Our DFT code (r2SCAN) run on BAs–BP alloy (25% BP) doped with Ge to 10^16.7 cm⁻³, grown at 825 °C, anion share 0 and a hydrogen partial pressure of 10^0 bar, with a post-growth anneal at 600 °C finished: decimal logarithm of the hole number density per cubic centimetre = 16.66, thermodynamic supersaturation = -0.380 eV
HSE06 defect energies in mass action run on MoTe2 containing 10^19.5 Nb atoms/cm³, grown at 650 °C and anion richness 0.3 (0 = anion-poor, 1 = anion-rich) finished: decimal logarithm of the hole number density per cubic centimetre = 18.93, thermodynamic supersaturation = -0.545 eV
Our DFT code (r2SCAN) run on 4H-SiC co-doped with Al (10^20.3 cm⁻³) and Ge (10^19.8 cm⁻³) and grown at 2200 °C with an anion share of 1 finished: decimal logarithm of the hole number density per cubic centimetre = 20.11, acceptor binding energy = 0.160 eV, log₁₀ solid solubility (cm⁻³) = 20.65, thermodynamic supersaturation = -0.360 eV
VASP (PBEsol with hybrid band edges) run on BP containing 10^19.05 Si atoms/cm³, grown at 1100 °C and anion richness 0.4 (0 = anion-poor, 1 = anion-rich) finished: decimal logarithm of the hole number density per cubic centimetre = 18.24, acceptor binding energy = 0.0826 eV, compensating charge density (log10 of the value in cm⁻³) = 18.56, thermodynamic supersaturation = 0.115 eV
VASP (PBEsol with hybrid band edges) run on ZnTe, doped with 10^16.9 cm⁻³ P, grown at 400 °C with anion share 0.3 finished: decimal logarithm of the hole number density per cubic centimetre = 16.87, compensating charge density (log10 of the value in cm⁻³) = 12.16
Our DFT code (r2SCAN) run on WS2 containing 10^19.8 Nb atoms/cm³, grown at 1100 °C and anion richness 0.83 (0 = anion-poor, 1 = anion-rich) finished: decimal logarithm of the hole number density per cubic centimetre = 19.80, acceptor binding energy = 0.110 eV, log₁₀ solid solubility (cm⁻³) = 20.87, thermodynamic supersaturation = -0.709 eV
VASP (PBEsol with hybrid band edges) run on GaSe, doped with 10^18.05 cm⁻³ Zn and 10^20.7 cm⁻³ Te, grown at 900 °C with anion share 0.8 finished: decimal logarithm of the hole number density per cubic centimetre = 15.24, thermodynamic supersaturation = -0.158 eV
VASP (PBEsol with hybrid band edges) run on gallium-doped silicon with a dopant concentration of 10^19.3 cm⁻³, grown at 950 °C under a hydrogen partial pressure of 10^−2.5 bar finished: decimal logarithm of the hole number density per cubic centimetre = 19.30, acceptor binding energy = 0.0431 eV, compensating charge density (log10 of the value in cm⁻³) = 13.94, log₁₀ solid solubility (cm⁻³) = 19.59, thermodynamic supersaturation = -0.134 eV
HSE (33% exact exchange) defect energies in mass action run on GaSb with 38% AlSb, doped with 10^19.9 cm⁻³ Zn, grown at 500 °C with anion share 0.55 finished: decimal logarithm of the hole number density per cubic centimetre = 19.90, compensating charge density (log10 of the value in cm⁻³) = 15.07, log₁₀ solid solubility (cm⁻³) = 20.14, thermodynamic supersaturation = -0.103 eV
HSE06 defect energies in mass action run on 4H polytype of SiC containing 10^20.5 Al dopant atoms/cm³ after growth at 2200 °C with anion share 1 finished: decimal logarithm of the hole number density per cubic centimetre = 19.75, log₁₀ solid solubility (cm⁻³) = 20.30, thermodynamic supersaturation = 0.206 eV
VASP (PBEsol with hybrid band edges) run on silicon containing 10^19.9 B atoms/cm³ and 10^16 P atoms/cm³, heat-treated at 600 °C following growth in a 10^−4 bar hydrogen ambient at 1100 °C finished: decimal logarithm of the hole number density per cubic centimetre = 19.90, acceptor binding energy = 0.0274 eV, thermodynamic supersaturation = 0.0638 eV
VASP (PBEsol with hybrid band edges) run on Si, doped with 10^18.7 cm⁻³ B, grown at 1200 °C with 10^−2 bar of hydrogen, annealed at 475 °C finished: decimal logarithm of the hole number density per cubic centimetre = 18.70, log₁₀ solid solubility (cm⁻³) = 19.95, thermodynamic supersaturation = -0.532 eV
VASP (PBEsol with hybrid band edges) run on Ga-doped Ge with a doping level of 10^19 cm⁻³ and a growth temperature of 600 °C finished: decimal logarithm of the hole number density per cubic centimetre = 19.00, thermodynamic supersaturation = -0.612 eV
VASP (PBEsol with hybrid band edges) run on GaAs–GaSb mixed crystal with 50% GaSb and Cd impurities at a density of 10^18.43 cm⁻³ (growth conditions: 550 °C, anion share 0.3) finished: decimal logarithm of the hole number density per cubic centimetre = 18.43, compensating charge density (log10 of the value in cm⁻³) = 12.89, log₁₀ solid solubility (cm⁻³) = 18.44, thermodynamic supersaturation = -0.00292 eV
Our DFT code (r2SCAN) run on 45% CuGaSe2-alloyed CuGaS2:Zn (N_Zn = 10^16 cm⁻³, T_growth = 950 °C, anion share = 0.9, Cu share = 1) finished: decimal logarithm of the hole number density per cubic centimetre = 20.98, log₁₀ solid solubility (cm⁻³) = 21.24, thermodynamic supersaturation = -1.35 eV
Our DFT code (r2SCAN) run on AlSb containing 10^18.7 Ge atoms/cm³, grown at 525 °C and anion richness 0.4 (0 = anion-poor, 1 = anion-rich) finished: decimal logarithm of the hole number density per cubic centimetre = 18.70, thermodynamic supersaturation = -0.170 eV
VASP (PBEsol with hybrid band edges) run on GaAs–GaP mixed crystal with 10% GaP and Be impurities at a density of 10^18.3 cm⁻³ (growth conditions: 800 °C, anion share 0.4) finished: decimal logarithm of the hole number density per cubic centimetre = 18.29, log₁₀ solid solubility (cm⁻³) = 19.84, thermodynamic supersaturation = -0.641 eV
VASP (PBEsol with hybrid band edges) run on ZnSe containing 10^16.12 Li atoms/cm³, grown at 1000 °C and anion richness 0.9 (0 = anion-poor, 1 = anion-rich) finished: decimal logarithm of the hole number density per cubic centimetre = 16.33, compensating charge density (log10 of the value in cm⁻³) = 15.34, thermodynamic supersaturation = -1.21 eV
VASP (PBEsol with hybrid band edges) run on GeSi grown at 700 °C with 50% Si and Ga doping of 10^19.85 cm⁻³ finished: decimal logarithm of the hole number density per cubic centimetre = 19.85, acceptor binding energy = 0.0256 eV, thermodynamic supersaturation = -0.0133 eV
HSE (33% exact exchange) defect energies with PBEsol corrections in mass action run on zinc-doped GaAs with a dopant concentration of 10^18.5 cm⁻³, annealed at 450 °C after growth at 750 °C, an anion share of 0.5 and a hydrogen partial pressure of 10^−1 bar finished: decimal logarithm of the hole number density per cubic centimetre = 18.50, compensating charge density (log10 of the value in cm⁻³) = 12.53
Our DFT code (r2SCAN) run on GaAs containing 10^16 Zn atoms/cm³, grown at 850 °C and anion richness 0.45 (0 = anion-poor, 1 = anion-rich) finished: decimal logarithm of the hole number density per cubic centimetre = 16.01, acceptor binding energy = 0.0222 eV, thermodynamic supersaturation = -1.68 eV
HSE06 defect energies in mass action run on WSe2 containing 10^20.6 Nb atoms/cm³, grown at 1100 °C and anion richness 0.62 (0 = anion-poor, 1 = anion-rich) finished: decimal logarithm of the hole number density per cubic centimetre = 20.60, log₁₀ solid solubility (cm⁻³) = 21.03, thermodynamic supersaturation = -0.291 eV
Our DFT code (r2SCAN) run on InSe containing 10^17.45 N atoms/cm³, grown at 650 °C and anion richness 0.8 (0 = anion-poor, 1 = anion-rich) finished: decimal logarithm of the hole number density per cubic centimetre = 8.959, acceptor binding energy = 0.221 eV
VASP (PBEsol with hybrid band edges) run on GaAs, doped with 10^18.85 cm⁻³ Be, grown at 650 °C with anion share 0.5 finished: decimal logarithm of the hole number density per cubic centimetre = 18.85, compensating charge density (log10 of the value in cm⁻³) = 14.39, thermodynamic supersaturation = -0.310 eV
Our DFT code (r2SCAN) run on MoSe2 containing 10^20.6 Nb atoms/cm³, grown at 1100 °C and anion richness 0.8 (0 = anion-poor, 1 = anion-rich) finished: decimal logarithm of the hole number density per cubic centimetre = 20.60, acceptor binding energy = 0.0840 eV, log₁₀ solid solubility (cm⁻³) = 21.01, thermodynamic supersaturation = -0.277 eV
VASP (PBEsol with hybrid band edges) run on SnS containing 10^18.8 Na atoms/cm³, grown at 700 °C and anion richness 0.7 (0 = anion-poor, 1 = anion-rich) finished: decimal logarithm of the hole number density per cubic centimetre = 19.58, compensating charge density (log10 of the value in cm⁻³) = 15.15, log₁₀ solid solubility (cm⁻³) = 20.48, thermodynamic supersaturation = -0.560 eV
VASP (PBEsol with hybrid band edges) run on CuScO2 grown in a hydrogen ambient (10^−1.5 bar, 600 °C, anion share 0.2, Cu share 0.5) with Ca at a doping level of 10^18.3 cm⁻³ and given a post-growth anneal at 600 °C (remark: hydrogen from H2 or its compound with the anion, whichever gives it the lower chemical potential) finished: decimal logarithm of the hole number density per cubic centimetre = 17.48, compensating charge density (log10 of the value in cm⁻³) = 16.86, thermodynamic supersaturation = -0.0851 eV
VASP (PBEsol) run on 1400 °C-grown diamond (C) B-doped to 10^19 cm⁻³ finished: decimal logarithm of the hole number density per cubic centimetre = 17.73, thermodynamic supersaturation = -0.640 eV
VASP (PBEsol with hybrid band edges) run on CuI doped to 10^15.5 cm⁻³ with lithium and grown at 350 °C in 10^0 bar of hydrogen with the anion chemical potential a fraction 0.8 of the way from the anion-poor to the anion-rich limit (remark: hydrogen from H2 or its compound with the anion, whichever gives it the lower chemical potential) finished: decimal logarithm of the hole number density per cubic centimetre = 19.21, acceptor binding energy = 0.150 eV, log₁₀ solid solubility (cm⁻³) = 21.44, thermodynamic supersaturation = -0.734 eV
VASP (PBEsol with hybrid band edges) run on SnSe containing 10^19.08 Na atoms/cm³, grown at 700 °C and anion richness 1 (0 = anion-poor, 1 = anion-rich) finished: decimal logarithm of the hole number density per cubic centimetre = 19.78, log₁₀ solid solubility (cm⁻³) = 20.44, thermodynamic supersaturation = -0.440 eV
VASP (PBEsol) run on 4H-SiC with aluminum and tin doping concentrations of 10^16.7 and 10^20 cm^-3, respectively, grown at 1900 °C, an anion share of 1 and a hydrogen pressure of 10^−1 bar (remark: hydrogen from H2 or its compound with the anion, whichever gives it the lower chemical potential) finished: decimal logarithm of the hole number density per cubic centimetre = 16.51, compensating charge density (log10 of the value in cm⁻³) = 13.93, thermodynamic supersaturation = 1.26 eV
Our DFT code (r2SCAN) run on Cu2O containing 10^15.1 N atoms/cm³, grown at 700 °C and anion richness 0 (0 = anion-poor, 1 = anion-rich) finished: decimal logarithm of the hole number density per cubic centimetre = 19.39